Simulation summary

| compound | symmetry | system | method | remark | result |
|---|---|---|---|---|---|
| amorphous In-Ga oxide (In:Ga = 1:2) | - | O atom (bonded to 3 Ga; 3.34 Å from the defect) at interstitial H (charge -1; as a hydroxyl; nearest metals Ga at 2.5 Å, Ga at 2.6 Å, In at 2.9 Å, In at 3.1 Å and Ga at 3.3 Å) | DFT-r2SCAN | not checked against measurements; a learned potential made the glass; it may ionize in a larger cell; metals trap two of the electrons, and in HSE06 such forms are almost never as stable as charge +1; without the cell's charged background, about 0.2 eV higher per unit of positive charge; with the core hole its sign may differ | initial-state O 1s core-level binding energy shift relative to the O average in the defect-free film 0.22 eV; initial-state chemical shift of the O 1s XPS binding energy from the same atom's defect-free value 0.01 eV |
| MoOCl3·HN(CH3)2 reactant complex preceding gas-phase protolysis to MoO(N(CH3)2)Cl2 + HCl | - | doublet | r²SCAN-D4//ωB97X-D3(BJ) | not checked against measurements | relative enthalpy ΔH at 298 K (isolated reactants taken as zero) -143.0 kJ/mol |
| O vacancy near the interface of HfO2/SiO2 on Si(001) (model 2) | - | 3.1 Å into the amorphous HfO2 from interface 3, the second interface of SiO2 with HfO2, at a site bonded to 3 Hf, Fermi level at the VBM of Si, against O2 molecules | DFT-HSE06 | one site in one model; not checked against measurements | defect formation energy E_f for q = 0 5.89 eV |
| cubic zinc-blende GaN with 12.5% of the cations substituted by Be and 12.5% by Si | - | stress-free, one quasi-random Ga36Be6Si6N48 cell | r²SCAN+rVV10 | - | N effective coordination number 3.8; mean bond distance of N to its bonded neighbours 1.885 angstrom |
| amorphous indium gallium oxide with an atomic In:Ga ratio of 1:1 | - | In atom (neighbours O at 2.01, 2.06, 2.09, 2.27 and 2.54 Å; nearest metal Ga at 3.30 Å; 3.92 Å from the defect) at an O vacancy with one H 3.2 Å away (charge 0; as H on metal; the missing O was bonded to 1 In and 2 Ga; the metals nearest to the vacant site are In at 1.6 Å, Ga at 2.0 Å, Ga at 2.7 Å, Ga at 3.5 Å and In at 3.7 Å) | HSE06 on r²SCAN geometries | a learned potential made the glass; this form is never the stable one in HSE06 | s-orbital spin population in the atom's PAW sphere 0.002 electrons; atomic p spin population (PAW sphere) 0.001 electrons; d-projected spin population within the atomic PAW sphere 0.001 electrons |
| Ni2Si | Pnma | Co migration by the vacancy mechanism, on Ni's site, paired with a vacancy of Ni, axes b < a < c, rich limits set by the pure elements or spontaneous vacancies, ignoring other compounds | optB86b-vdW on r²SCAN geometries | the same calculation in r2SCAN missed its lab check; diffusion in real samples may be far faster | E_a for diffusion, equilibrium c_v, Ni-rich 2.44 eV; E_a for diffusion, equilibrium c_v, Si-rich 1.64 eV |
| amorphous In-Ga-Zn oxide (In:Ga:Zn = 2:3:1) | - | O atom (bonded to 1 In and 2 Ga; 3.67 Å from the defect) at an O vacancy holding one H (charge +1; as H on metal; the missing O was bonded to 1 In and 2 Ga; nearest metals Ga at 1.8 Å, In at 2.2 Å, Ga at 2.5 Å, Ga at 3.4 Å and Ga at 3.8 Å) | HSE06 on r²SCAN geometries | such values missed their lab check; a learned potential made the glass | NQCC C_Q for ¹⁷O 4.14 MHz |
| amorphous gallium zinc oxide with an atomic Ga:Zn ratio of 2:1 | - | Ga atom (with a share of the trapped electrons; neighbours O at 1.87, 1.90 and 1.96 Å; nearest metal Zn at 2.71 Å; 2.79 Å from the defect) at interstitial H (charge -1; as a hydroxyl; nearest metals Zn at 2.3 Å, Ga at 2.4 Å, Ga at 2.5 Å, Ga at 2.7 Å and Ga at 2.8 Å) | HSE06 on r²SCAN geometries | such values missed their lab check; a learned potential made the glass; metals trap two of the electrons; includes a lasting rearrangement of the glass; the sign means little, as η is near 1 | ⁷¹Ga quadrupole coupling constant (C_Q) 16.2 MHz; quadrupolar asymmetry 0.88 |
| step in which adsorbed CH3C(O)CHC(CH2)O and adsorbed O react to give adsorbed CH2C(O)CHC(CH2)O and adsorbed OH on Ir(100) | - | - | RPBE//rev-vdW-DF2 | not checked against measurements | ΔE_rxn (species adsorbed separately) -0.43 eV |
| Al7GaN8 | Cm | Re on the Ga site, an ordered alloy | DFT-HSE06 | - | 300 K emission peak width (FWHM) for capture of a CBM electron by the +2 charge state 0.62 eV |
| second transition state for Hf–O bond cleavage in Hf(OH)3-OHf(OH)3 (HfO2 cluster model) by H3PO4 in aqueous solution | - | 1 further explicit water, etchant at 1 mol/L, a path on which the metal first binds the new group; at this point: H transfer | ωB97M-V/SMD//B3LYP-D4 | - | Hf–O(leaving group) Wiberg bond index 0.60; charge of the central Hf in Knizia's intrinsic atomic orbital scheme 1.84 e; IAO partial charge of the leaving oxygen atom -0.83 e |
| wurtzite AlN | P63mc | Re on Al's site, net spin 2 μB at charge +2 and 1 μB at charge +1 | DD-r²SCAN | - | generalised configuration coordinate offset ΔQ between the +2 and +1 charge states 2.31 amu^½ Å; max. atomic displacement, +2/+1 0.15 angstrom |
| amorphous indium gallium oxide with an atomic In:Ga ratio of 1:5 | - | O atom (bonded to 1 In and 2 Ga at 1.84 to 2.19 Å), defect-free, quenched sample 4 | DFT-r2SCAN | such values missed their lab check; a learned potential made the glass | NQCC C_Q for ¹⁷O 6.42 MHz; quadrupolar asymmetry 0.33 |
| the reaction CH3C(CH2)C(CH3)CH3* → dmbd* + H* on Al/Ru-terminated RuAl(110) | - | dmbd: 2,3-dimethylbutadiene | harmonic transition-state theory on r²SCAN+rVV10//rev-vdW-DF2 | the same calculation in rev-vdW-DF2 missed its lab check on barriers; the slab's lower magnetic state isn't used | log10(k_f/s⁻¹) at 200 °C 11.5; log10(k_f/s⁻¹) at 300 °C 11.7; log10(k_f/s⁻¹) at 400 °C 11.8; log10 of the reverse rate coefficient in s⁻¹ per surface site at 300 °C, for unit coverages of the reacting species 7.0 |
| m-HfO2 | - | Nb on the Hf site neighboring Zr on the Hf site, charge 0, spin 1/2, about C1 symmetry, nucleus: Nb with 7 O at 2.00 to 2.26 Å, part of the defect and with the most spin | PBEsol on HSE06 geometries | transition-metal guests' couplings missed their lab check; much of the isotropic part may be the PAW potential's error; the PAW potential put a test molecule's isotropic part far off; the orbital term is left out, and may be large | A_iso(⁹³Nb) -135 MHz |
| beta-ZrF4 (-111) | - | reaction ZrI* + F* + SiI4(g) → ZrI2* + SiFI3(g) at a top Zr atom (originally bonded to 6 F), 1.80 nm² cell | rev-vdW-DF2//r²SCAN+rVV10 | not checked against measurements | energy change on ligand uptake 0.35 eV |